Computed values

## Ba₂AgTe (space group #63)
r2SCAN+rVV10 results
Vzz at the Ag nucleus: 5.42 ×10²¹ V/m²
asymmetry parameter of the electric field gradient at Ag: 0.78
Vzz at the Te nucleus: 0.66 ×10²¹ V/m²
asymmetry parameter of the electric field gradient at Te: 0.41

## Ni₃Cu₃Al₂ (space group #47)
r2SCAN meta-GGA results
absorption cross section per particle volume (C_abs/V) for a small sphere immersed in water, 400 to 700 nm: 19 μm²/μm³
absorption cross section per particle volume (C_abs/V) for a small sphere immersed in water, 700 to 1350 nm: 4.3 μm²/μm³